First-principles data

When the gas-phase reaction [Mo(NH2)4]2 → 2 Mo(NH2)4 is calculated with a collision-limit estimate on CCSD(T)//PBE0-D3(BJ) (remark: not checked against measurements; the program warned about an electronic state), the log₁₀ of the upper-bound high-pressure-limit rate coefficient in s⁻¹ at 200 °C is -10.8, the log₁₀ of the upper-bound high-pressure-limit rate coefficient in s⁻¹ at 300 °C is -5.4 and the log₁₀ of the upper-bound high-pressure-limit rate coefficient in s⁻¹ at 400 °C is -1.6.
When the gas-phase reaction YCl3(py) → YCl3 + pyridine (py: pyridine) is calculated with a collision-limit estimate on ωB97M(2)//PBE0-D3(BJ) (remark: not checked against measurements), the log₁₀ of the upper-bound high-pressure-limit rate coefficient in s⁻¹ at 200 °C is 0.2.
We ran a collision-limit estimate on CCSD(T)//PBE0-D3(BJ) on the gas-phase reaction RhCl3 → RhCl2 + Cl (remark: not checked against measurements; a ground state's spin is unsure; the program warned about an electronic state) and found that its log₁₀ of the upper-bound high-pressure-limit rate coefficient in s⁻¹ at 200 °C is -6.0, its log₁₀ of the upper-bound high-pressure-limit rate coefficient in s⁻¹ at 300 °C is -2.2 and its log₁₀ of the upper-bound high-pressure-limit rate coefficient in s⁻¹ at 400 °C is 0.6.
When the gas-phase reaction Cu(nacnac)(PH3) → Cu(nacnac) + PH3 (nacnac: N,N'-dimethyl-2,4-pentanediiminato) is calculated with a collision-limit estimate on ωB97M-V//PBE0-D3(BJ) (remark: not checked against measurements), the log₁₀ of the upper-bound high-pressure-limit rate coefficient in s⁻¹ at 200 °C is 6.2, the log₁₀ of the upper-bound high-pressure-limit rate coefficient in s⁻¹ at 300 °C is 8.2 and the log₁₀ of the upper-bound high-pressure-limit rate coefficient in s⁻¹ at 400 °C is 9.5.
We ran a collision-limit estimate on ωB97M-V//PBE0-D3(BJ) on the gas-phase reaction [Zr(vinyl)4]2 → 2 Zr(vinyl)4 (remark: not checked against measurements; at the collision or kT/h limit) and found that its log₁₀ of the upper-bound high-pressure-limit rate coefficient in s⁻¹ at 300 °C is 13.1.
When the gas-phase reaction Ni(OAc)2 → Ni(OAc) + OAc is calculated with a collision-limit estimate on ωB97M(2)//PBE0-D3(BJ) (remark: not checked against measurements; a ground state's spin is unsure), the log₁₀ of the upper-bound high-pressure-limit rate coefficient in s⁻¹ at 200 °C is -24.0, the log₁₀ of the upper-bound high-pressure-limit rate coefficient in s⁻¹ at 300 °C is -16.5 and the log₁₀ of the upper-bound high-pressure-limit rate coefficient in s⁻¹ at 400 °C is -11.2.
We ran a collision-limit estimate on r2SCAN-D4//PBE0-D3(BJ) on the gas-phase reaction Ru(CO)5 → Ru(CO)4 + CO (remark: not checked against measurements) and found that its log₁₀ of the upper-bound high-pressure-limit rate coefficient in s⁻¹ at 200 °C is 2.5, its log₁₀ of the upper-bound high-pressure-limit rate coefficient in s⁻¹ at 300 °C is 5.3 and its log₁₀ of the upper-bound high-pressure-limit rate coefficient in s⁻¹ at 400 °C is 7.2.
When the gas-phase reaction ZrEt(OMe)3 → Zr(OMe)3 + Et is calculated with a collision-limit estimate on r2SCAN-D4//PBE0-D3(BJ) (remark: not checked against measurements), the log₁₀ of the upper-bound high-pressure-limit rate coefficient in s⁻¹ at 400 °C is 0.3.